DFT results

DFT (r2SCAN) predicts that MgCuZnCdSe4 (I-4, tetragonal) has an electronic density of states near the Fermi level (within about 0.2 eV) of 0.692 states/eV per atom. hybrid DFT (HSE06) gives Al3PO7 (R3m, rhombohedral) a theoretical minimum direct band gap of 7.486 eV.